DFT results

HgBiO2 (C2/m, monoclinic) by PBE+D3 -> mean electron effective mass 0.29 m_e
Cd4SiS6 (Cc), +4.5% shear strain between [010] and [001] by PBEsol -> mean electron effective mass 0.18 m_e
RbPbI2Br (Pmmm), at 4 GPa by LDA -> mean electron effective mass 0.25 m_e
Ba3Ti2ZrO9 (Cmmm, orthorhombic), (001) plane strained biaxially by -2.4% by r2SCAN -> mean electron effective mass 0.67 m_e
Sn3Se4S2, two-dimensional crystal by GLLB-SC (remark: doubtful) -> mean electron effective mass 0.36 m_e
Ti3SiO8 (P2/m, monoclinic) by LAK (remark: doubtful) -> mean electron effective mass 1.05 m_e
Y2MgP2Br2 (R3m) by AM05 -> mean electron effective mass 0.39 m_e
MoSeTe (P-6m2, hexagonal) by rev-vdW-DF2 -> mean electron effective mass 0.70 m_e
La4O4SSe (P2/m, monoclinic), (001) plane strained biaxially by +2.4% by PBEsol (remark: doubtful) -> mean electron effective mass 0.89 m_e
alpha-silicon nitride by GFN1-xTB (tight binding) -> mean electron effective mass 0.88 m_e; vs experiment: Si3N4 (amorphous): electron mass 0.5 m_e (film, approximate value)
InCu7O4 (C2/m, monoclinic), -0.5% axial strain in the [001] direction by PBE -> mean electron effective mass 0.22 m_e
CsPbClI2 (Pmmm, orthorhombic) by PBE -> mean electron effective mass 0.79 m_e
PbSe (lead selenide) (P63/mmc, hexagonal) by r2SCAN -> mean electron effective mass 0.24 m_e; vs experiment: PbSe (Fm-3m): electron mass 0.3 m_e (average weighted mass)
KH2PO3S (Cm, monoclinic) by PBE -> mean electron effective mass 0.46 m_e
CdMg5Te6 (C2, monoclinic), +2% [010] uniaxial strain, lateral dimensions fixed by LDA -> mean electron effective mass 0.40 m_e
ZrGeO4 (zirconium germanate) (Pmn21, orthorhombic) by r2SCAN -> mean electron effective mass 0.42 m_e